Task: estimate the DFT (r2SCAN) result for interstitial He (He(i)) diffusion in Si2 Zr1 [Cmcm, no. 63] (at the highest-energy saddle point for 3D diffusion, He coordinated by 1 Zr and 2 Si).
Answer: ħω of He (softer of two modes perpendicular to the path, fixed host) 87 meV and energy ħω of the higher of the two He modes transverse to the diffusion path (frozen lattice) 114 meV

Q: What does DFT (r2SCAN) give for the V_Ir–He complex in Ir1 Si1 [Pnma, no. 62] (He coordinated by 6 Si and 4 Ir)?
A: The lowest of the three local vibrational mode energies of He (host atoms fixed) is 48 meV, the energy quantum of the second-highest of the three localised helium vibrations with the host held fixed is 60 meV and the vibrational quantum hν of He in a rigid host (stiffest of three modes) is 85 meV.

Task: estimate the DFT (r2SCAN) result for the V_Ir–He complex in Ir1 O2 [P4_2/mnm, no. 136] (helium with 6 O in its first coordination shell).
Answer: lowest of the three local vibrational mode energies of He (host atoms fixed) 49 meV, energy quantum of the second-highest of the three localised helium vibrations with the host held fixed 70 meV and vibrational quantum hν of He in a rigid host (stiffest of three modes) 76 meV